1. HfPt2Se6 (C2/m, no. 12): MACE-MPA-0+D3(BJ) (machine-learned potential) E_form -0.7 eV per atom
2. ordered SnS1.5Se0.5 (R-3m, no. 166): DFT-PBEsol volume 24 Å³ per atom